Simulation summary

Compound; Space group; Case; Method; Migration barrier for interstitial Cu along the easiest path, by HSE06 [eV]
Tb2NiMnO6; P21/c; -; a search for hops corrected in HSE06 (with a learned potential, which alone relaxed some or all structures); 0.77
weberite Ca2Sb2O7; -; -; HSE06 (on a learned potential's structures, which DFT didn't relax again where its forces were small, with any size correction from that potential's own relaxations, and in HSE06's lattice); 0.865
BaZrB2O6; No. 148; ion: Cu, by: interstitial, directions: 1; HSE06 (on a learned potential's structures, which DFT didn't relax again where its forces were small, with any size correction from that potential's own relaxations, and in HSE06's lattice); 0.245
TiCaGeO5; No. 14; -; HSE06 (on a learned potential's structures, which DFT didn't relax again where its forces were small, with any size correction from that potential's own relaxations, and in HSE06's lattice); 1.194
CrScO3; No. 148; ion: Cu, by: interstitial, directions: 1; a search for hops corrected in HSE06 (with a learned potential, which alone relaxed some or all structures); 1.565
TiSc2O5; No. 36; -; a search for hops corrected in HSE06 (with a learned potential, which alone relaxed some or all structures); 0.781
WCaO4; No. 13; -; HSE06 (on a learned potential's structures, which DFT didn't relax again where its forces were small, with any size correction from that potential's own relaxations, and in HSE06's lattice); 0.33
scheelite-type ZrGeO4; -; -; HSE06 (on a learned potential's structures, which DFT didn't relax again where its forces were small, with any size correction from that potential's own relaxations, and in HSE06's lattice); 0.881